Calculated properties

| formula | space group | theory | V/N [Å³ per atom] |
|---|---|---|---|
| AuGeSr | P6_3/mmc | r2SCAN | 25 |